At the DD-PBE0 on HSE06 geometries level, a defect pair of interstitial Li and the vacancy (Liᵢ–Va_Si) in Si (charge +1, spin 1, about Cs symmetry, nucleus: Si with 4 Si at 2.36 to 2.38 Å, 6.86 Å from the atom with the most spin) shows an atomic spin population (Voronoi partitioning) of 0.033 electrons.
According to r²SCAN on HSE06 geometries, interstitial Co (Coᵢ) in 4H-SiC (4H polytype, charge +1, spin 1, about C3v symmetry, nucleus: C with 4 Si at 1.87 to 1.98 Å and 1 Co at 2.12 Å, 2.12 Å from the atom with the most spin, mean of 3 alike) has an atomic spin population (Voronoi partitioning) of 0.017 electrons.